With r2SCAN meta-GGA, we obtain for P at the Σ13 (510) symmetric tilt boundary with a [001] tilt axis in bcc molybdenum (solute in interstitial positions, 3.95 per nm² of boundary area) a shortest P–Mo interatomic distance of 2.46 Å, a P solute Bader net charge of -1.14 e and a normal expansion relative to the clean grain boundary of 0.32 Å.